Simulation summary

r²SCAN run on bixbyite O3Sc2, scandium–oxygen divacancy (VSc–VO), charge state -1, at the Sc site coordinated by 6 O at 2.08–2.16 Å (remark: such values missed their lab check, which had only other elements) finished: initial-state chemical shift of the scandium 2p binding energy for one atom 4.1 Å from the centre of the defect, referenced to the perfect lattice = -0.75 eV